Simulation summary

- AlSc [Pm-3m], isolated 1.85 nm thick (111) slab, 19-atomic-layer slab with two Al-terminated surfaces: DFT (r2SCAN) relaxed interlayer spacing (layers 1 and 2 from the top) 0.768 Å, relaxed interlayer spacing (layers 2 and 3 from the top) 0.910 Å, relaxed interlayer spacing (layers 3 and 4 from the top) 1.110 Å
- Al<sub>3</sub>Pd<sub>2</sub> [P-3m1], isolated 1.05 nm thick (11-20) slab, 5-atomic-layer-thick film: DFT (r2SCAN) relaxed interlayer spacing (layers 1 and 2 from the top) 2.067 Å, relaxed interlayer spacing (layers 2 and 3 from the top) 2.108 Å, relaxed interlayer spacing (layers 3 and 4 from the top) 2.108 Å
- Pt [Fm-3m], free-standing 1.13 nm thick (111) film, 5 atomic layers, with 7.5 Cl atoms/nm² adsorbed in an ordered layer on the top face: DFT (PBEsol) relaxed interlayer spacing (layers 1 and 2 from the top) 2.269 Å, relaxed interlayer spacing (layers 2 and 3 from the top) 2.245 Å, relaxed interlayer spacing (layers 3 and 4 from the top) 2.246 Å